DFT results

We ran r²SCAN on CMg<sub>2</sub>N<sub>4</sub>V<sub>3</sub> in R-3m, rhombohedral and found that its shear modulus is 178 GPa and its Young's modulus is 430 GPa. We ran a fit to the RPA's screening (on r2SCAN's bands) on Br<sub>2</sub>SSe in Cc, monoclinic and found that its inverse range of the screening is 1.18 Å⁻¹.